Calculated properties

compound  system  method  remark  smallest principal value of the zero-frequency dielectric tensor  second-largest eigenvalue of the total (electronic + ionic) dielectric tensor  largest principal static dielectric constant
perovskite SrTiO3 with 1 Ca for Ti and 1 O vacancy in 8 formula units  lowest arrangement found, stress-free, space group P1, pseudocubic axes a ≤ b ≤ c, single domain at 0 K and fixed strain  r2SCAN+rVV10 with PBEsol's Born charges and ε∞  this method missed its lab check; a very soft mode makes the permittivity uncertain along one axis; the cell is polar, so this may be a frozen ferroelectric's response; omits the quantum motion that keeps real SrTiO3 non-polar  60.8  79.3  140
rutile-type TiO2 with 1 substitutional N on the O sublattice and 1 interstitial H per 8-formula-unit cell  lowest arrangement found, stress-free, space group Cm, the ideal rutile cell's axes a ≤ b, single domain at 0 K and fixed strain  r2SCAN+rVV10 with PBEsol's Born charges and ε∞  this method missed its lab check; a very soft mode makes the permittivity uncertain along one axis; undoped rutile TiO2 comes out much too soft  141  186  295
perovskite SrHfO3  (001) film at -2% biaxial strain, space group P21/m, pseudocubic axes a ≤ b, single domain at 0 K and fixed strain  r2SCAN+rVV10 with PBEsol's Born charges and ε∞  not checked against measurements  21.8  23.6  34.7
SrTiO3 with the perovskite structure  (001) film at +2% biaxial strain, space group Ima2, pseudocubic axes a ≤ b, single domain at 0 K and fixed strain  DFT (LDA)  the same calculation in r2SCAN+rVV10 missed its lab check; the cell is polar, so this may be a frozen ferroelectric's response; omits the quantum motion that keeps real SrTiO3 non-polar  52.3  90.0  114